Calculated properties

Within DFT (r2SCAN), an ultrathin sheet of HfZrSiGeTe8 (uniaxial Δa/a0 = +1%, with a the shortest lattice vector) (remark: doubtful) is found to have a VBM depth below vacuum of 5.1 eV.
Within DFT (r2SCAN), an ultrathin sheet of AlN is found to have a VBM depth below vacuum of 5.6 eV.
An ultrathin sheet of Sn3MgO4 was studied in DFT-PBE (remark: doubtful), where its VBM depth below vacuum equals 5.3 eV.
A sheet of NiIBr (+1% biaxial strain in its plane) was studied in DFT-PBEsol (remark: doubtful), where its VBM depth below vacuum equals 5.0 eV.
Within DFT-PBE, an ultrathin sheet of NiCl2 is found to have a VBM depth below vacuum of 6.7 eV.
Within DFT-PBEsol, an ultrathin sheet of InGaS2 (with the lattice vectors of InGaSe2) (remark: doubtful) is found to have a VBM depth below vacuum of 6.2 eV.
Within HSE06@PBE, an ultrathin sheet of CdBr2 (with the lattice vectors of CdCl2) is found to have a VBM depth below vacuum of 7.8 eV.
A sheet of SnSiS2Se2 (-1.2% biaxial strain in its plane) was studied in PBEsol+D3(BJ) (remark: doubtful), where its VBM depth below vacuum equals 5.4 eV.